C3NTi4 (space group R-3m) (biaxial ε∥ = -1.5%, (0001) plane) was studied in DFT-PBE, where its strain normal to the (0001) plane equals 0.762 %. Within DFT-r2SCAN, ordered Mg0.5Hg0.5S (space group R3m) (biaxial ε∥ = +3%, (0001) plane) is found to have a strain normal to the (0001) plane of -2.546 %.